First-principles data

- Ba3LaRu2Ta2O12 in No. 115: DFT (r2SCAN) site magnetic moment (max.) 0.32 Bohr magnetons, volume magnetization μ0M 0.04 T, unsigned degree of spin polarisation at EF 100 %, min(E_non-FM) − EFM 21.5 meV per magnetic atom
- La23TcO24(SO)(O2)11 in Pm: DFT (r2SCAN) (remark: the magnetic order is undecided) site magnetic moment (max.) 2.09 Bohr magnetons, volume magnetization μ0M 0.04 T, min(E_non-FM) − EFM 0.0 meV per magnetic atom
- Ba3Ir2O7 in I4/mmm: DFT (r2SCAN) site magnetic moment (max.) 0.36 Bohr magnetons, volume magnetization μ0M 0.00 T, unsigned degree of spin polarisation at EF 0.00 %, min(E_non-FM) − EFM -6 meV per magnetic atom
- BaCuSi2O6 in I4/mmm: DFT (r2SCAN) site magnetic moment (max.) 0.67 Bohr magnetons, volume magnetization μ0M 0.00 T, min(E_non-FM) − EFM -7 meV per magnetic atom